DFT results

I4/mmm TiAl3(112) on R-3c Ga2O3(01-12)
functional: r2SCAN+rVV10
smallest cross-interface atomic separation: 1.87 Å
interface dipole barrier: -0.01 eV

Ni3Sn4(001) on a RbCl(100) substrate
functional: r2SCAN+rVV10
smallest cross-interface atomic separation: 2.53 Å
interface dipole barrier: 1.21 eV

monolayer PdSe2 on Sn(101)
functional: r2SCAN+rVV10 with HSE06 band edges
remark: this method failed a lab check: a barrier's change between two contacts, against spectra
n-type barrier height: 0.66 eV
p-type barrier height: 1.585 eV

a-Sm0.6Hf0.4O1.7/4H-SiC insulator-semiconductor interface
functional: dielectric-dependent PBE0
remark: a learned potential made the glass; 4f levels left out
computed insulator band gap: 5.865 eV

AlF3(10-14) on a ScF3(110) substrate
functional: r2SCAN+rVV10
separation work: 1.47 J/m2
smallest cross-interface atomic separation: 1.80 Å
interface dipole barrier: 0.94 eV

YSe(100) contact on AlGaAs2(001) [zincblende (100)]
functional: r2SCAN+rVV10 with HSE06 band edges
remark: this method failed a lab check: a barrier's change between two metals on one substrate
n-type barrier height: 0.25 eV
p-type barrier height: 1.50 eV

cubic La(100) on a CaSe(100) substrate
functional: r2SCAN+rVV10
smallest cross-interface atomic separation: 3.08 Å
interface dipole barrier: 0.34 eV

Fm-3m CoSi2(110) on Pbcn BiVO4(010)
functional: r2SCAN+rVV10
remark: this method failed a lab check: work of separation
separation work: 1.13 J/m2

AuSn4(010) on a LaCd(111) substrate
functional: r2SCAN+rVV10
separation work: 1.94 J/m2
smallest cross-interface atomic separation: 2.83 Å
work function of the film minus that of the substrate: 1.93 eV

a-Zr0.7La0.3O1.85/MoS2 monolayer insulator-semiconductor interface
functional: dielectric-dependent PBE0
remark: a learned potential made the glass; this method failed its lab check
computed insulator band gap: 5.726 eV

V3Pt on ZnTe(001)
functional: r2SCAN with HSE06 band edges
remark: this method failed its lab check
n-type barrier height: 1.53 eV
p-type barrier height: 0.43 eV

Ni(001) on a wurtzite-type BeO(10−10) substrate
functional: r2SCAN+rVV10 with HSE06 band edges
n-type barrier height: 5.22 eV

Ia-3 Dy2O3(110) on Fm-3m PbS(100)
functional: r2SCAN+rVV10 with HSE06 band edges
remark: 4f levels left out
valence-band offset (film minus the substrate): -2.71 eV

NbP(103) on a cubic C(100) substrate
functional: r2SCAN+rVV10
smallest cross-interface atomic separation: 1.84 Å
interface dipole barrier: -0.66 eV

Zn0.3125Cd0.6875S0.375Se0.625/CdSe0.1875S0.8125 grown on InP(001)
functional: HSE06 with spin–orbit coupling
conduction-band offset (second layer minus the first layer): -0.136 eV
valence-band offset (first layer minus the second layer): 0.253 eV
computed Eg(first layer): 1.787 eV
computed Eg(second layer): 1.905 eV

substitutional Pt on the Ni site at the NiSi(001)/Si(001) interface, at a coverage of 0.56 × 10¹⁴ atoms cm⁻²
functional: DFT-r2SCAN
remark: an idealized interface; this method failed its lab check
n-SBH shift relative to the undoped interface: 0.00 eV

MgF2(101) on Sr2Ge(100)
functional: r2SCAN+rVV10 with HSE06 band edges
valence-band offset (film minus the substrate): -8.05 eV
conduction-band offset (film minus the substrate): 0.80 eV

RbLaSe2(10-14) on an InGaP2(112) [zincblende (110)] substrate
functional: r2SCAN+rVV10
separation work: 0.43 J/m2
smallest cross-interface atomic separation: 2.56 Å
interface dipole barrier: -1.41 eV

LaPt2 contact on Ga2AsP(001)
functional: r2SCAN with HSE06 band edges
remark: this method failed its lab check
n-type barrier height: 0.71 eV
p-type barrier height: 1.10 eV

Pm-3m PdCu3(100) on P-3m1 Hf2N2S(01-11)
functional: r2SCAN+rVV10
remark: this method failed a lab check: work of separation
separation work: 1.79 J/m2

PtSi contact on GaAs(110)
functional: r2SCAN with HSE06 band edges
remark: this method failed a lab check: a barrier's change between two contacts on one III–V crystal; this method failed a lab check: a barrier's change between two nitrides or other such compounds on Si or Ge
n-type barrier height: 0.65 eV
p-type barrier height: 0.57 eV

Ti(0001)/SnS2 monolayer junction
functional: r2SCAN+rVV10 with HSE06 band edges
remark: the sheet didn't stay whole; this method failed a lab check: a barrier's change between two contacts, against spectra
n-type barrier height: 1.103 eV
p-type barrier height: 1.361 eV

LaS(100) on a Sb2S3(100) substrate
functional: r2SCAN+rVV10
remark: this method failed a lab check: work of separation
separation work: 1.48 J/m2

PtSeS/PdSe2 van der Waals heterostructure
functional: r2SCAN+rVV10 with HSE06 band edges
remark: this method failed a lab check: barrier for holes
valence-band offset (bottom layer minus the top layer): 0.585 eV